DFT results

| Crystal | Space group | Functional | Theoretical excess of the least direct gap over the band gap by DD-RSH-CAM [eV] |
|---|---|---|---|
| HgSb2O6 | P-31m | DD-RSH-CAM with spin-orbit coupling | 0.81 |
| silver cadmium aluminum sulfide (AgCd₂AlS₄) | I-42m | DD-RSH-CAM with spin-orbit coupling | 0.04 |
| silver gold oxide (AgAuO₂) | P2₁/c | DD-RSH-CAM with spin-orbit coupling | 0.26 |
| Ca3MgTe4 | P4/mmm | DD-RSH-CAM with spin-orbit coupling | 0.19 |
| Cd₅SeS₄ | R3m | DD-RSH-CAM with spin-orbit coupling | 0.00 |
| Ge₂As₂Se₅ | P-3m1 | DD-RSH-CAM with spin-orbit coupling | 0.00 |
| ScSbS₃ | P2₁/m | DD-RSH-CAM with spin-orbit coupling | 0.42 |
| copper aluminum selenide (CuAl₅Se₈) | F-43m | DD-RSH-CAM with spin-orbit coupling | 0.00 |
| magnesium chromium oxide (MgCrO₄) | Cmcm | DD-RSH-CAM | 0.09 |